DFT results

Ta-Cu compound TaCu$_3$ (space group #123), neutral v$_{\mathrm{Cu}}$ (13-fold site), 32-site supercell, μ_Cu at the Cu-rich limit / PET-OMAD-S (machine-learned potential) / formation energy: 1.41 eV
InGaB$_2$N$_4$ (space group #121), neutral v$_{\mathrm{N}}$, 32-atom host supercell, chemical potentials taken from the elemental phases / GGA-PBEsol (remark: doubtful) / formation energy: 1.92 eV
Y-Pd-Ga-Sn compound Y$_2$Pd$_4$GaSn$_3$ (space group #115), neutral v$_{\mathrm{Sn}}$ (5-fold site), 30-atom host supercell, chemical potentials taken from the elemental phases / PET-MAD-S 1.6 (machine-learned potential) / formation energy: 1.47 eV
Sc$_2$Pt$_3$CuSi$_4$ (scandium platinum copper silicide) (space group #115), neutral Pt$_{\mathrm{Sc}}$, 40-atom host supercell, chemical potentials taken from the elemental phases / r2SCAN+D3(BJ) (remark: doubtful: it includes the strain energy of another functional's geometry) / formation energy: 2.77 eV
Hf-V-Co compound HfVCo$_4$ (space group #216), neutral Va$_{\mathrm{V}}$, 24-atom host supercell, chemical potentials taken from the elemental phases / SevenNet-0 (machine-learned potential) / formation energy: 0.94 eV
Mg-Sn compound MgSn$_5$ (space group #189), neutral Sn$_{\mathrm{Mg}}$, 36-site supercell, μ_Mg at the Mg-rich limit / HSE (remark: doubtful: it includes the strain energy of another functional's geometry) / formation energy: 0.32 eV
TiV$_3$C$_2$Ge$_2$ (space group #156), neutral Va$_{\mathrm{V}}$ (site 3 of 3), 32-atom host supercell, chemical potentials taken from the elemental phases / optB88-vdW (remark: doubtful: it includes the strain energy of another functional's geometry) / formation energy: 2.92 eV
Nb$_3$MoS$_7$Se (space group #160), neutral v$_{\mathrm{Nb}}$ (site 3 of 3), 36-atom host supercell, chemical potentials taken from the elemental phases / MACE-MPA-0 (machine-learned potential) (remark: doubtful: it includes the strain energy of another functional's geometry) / formation energy: 5.55 eV